{"compound": "N on O's site in amorphous In-Ga oxide (In:Ga = 1:5)", "system": "at an O site originally bonded to Ga at 1.86 Å, Ga at 1.89 Å, In at 2.08 Å, Fermi level at the conduction band minimum, against ½N2 and ½O2", "method": "HISS", "remark": "a learned potential made the glass; not checked against measurements, and a related check on crystals missed; one site in one model; includes a lasting rearrangement of the glass", "ΔE_f (charge +1) [eV]": 7.79}